Simulation summary

* Ti$_{6}$ZnAs$_{2}$ [#189]: DFT (PBEsol) electron-phonon resistivity at 300 K 53 micro-ohm cm
* TiZrGe [#46]: DFT (PBEsol) electron-phonon resistivity at 300 K 28 micro-ohm cm
* HfScB4 [P6/mmm], 2 + 2 superlattice: DFT (PBEsol) electron-phonon resistivity at 300 K 11 micro-ohm cm
* AuAgCuZn [F-43m]: DFT (PBEsol) electron-phonon resistivity at 300 K 6 micro-ohm cm
* ScVB$_{4}$ [#71], using the ScTaB$_{4}$ cell parameters: DFT (PBEsol) electron-phonon resistivity at 300 K 15 micro-ohm cm
* hexagonal Au1 In1 N2 Zr4 [P-6m2]: DFT (r2SCAN) electron-phonon resistivity at 300 K 41 micro-ohm cm
* AlB2-type VB$_{2}$: DFT (PBEsol) electron-phonon resistivity at 300 K 7 micro-ohm cm [observed: resistivity 13 μΩ cm]
* Hf$_{3}$NbC$_{4}$ [#123]: DFT (r2SCAN) electron-phonon resistivity at 300 K 21 micro-ohm cm
* ScTa$_{2}$Ga$_{4}$ [#139]: DFT (PBEsol) electron-phonon resistivity at 300 K 29 micro-ohm cm
* Ta$_{2}$WTi [#225], using the Ta$_{2}$WRu cell parameters: DFT (PBEsol) electron-phonon resistivity at 300 K 15 micro-ohm cm
* Sc$_{4}$NS$_{3}$ [#65]: DFT (r2SCAN) electron-phonon resistivity at 300 K 37 micro-ohm cm
* ScAu$_{2}$Sn [#123]: DFT (PBEsol) electron-phonon resistivity at 300 K 18 micro-ohm cm
* TiMoAu [P4/nmm]: DFT (r2SCAN) electron-phonon resistivity at 300 K 15 micro-ohm cm
* fcc Cu: DFT (PBEsol) electron-phonon resistivity at 300 K 2 micro-ohm cm [observed: resistivity 1.7 μΩ cm (fcc, 293 K)]
* TaNiCuZn [#216]: DFT (PBEsol) electron-phonon resistivity at 300 K 35 micro-ohm cm
* Ti4RhAg [P4/mmm]: DFT (r2SCAN) electron-phonon resistivity at 300 K 25 micro-ohm cm